Computed values

Calculations on Cr_Mg in magnesium oxide (total magnetic moment 3 μB for q = +1 and 4 μB for q = 0) with HISS (remark: such barriers missed their lab check, and real ones can be far lower) yield a nonradiative electron capture barrier in the Marcus approximation, charge state +1 before capture of 0.17 eV, a classical hole-capture energy barrier from the crossing of the configuration-coordinate curves, initial charge 0 of 1.83 eV and a Marcus barrier height for hole trapping at the defect with charge 0 of 1.30 eV.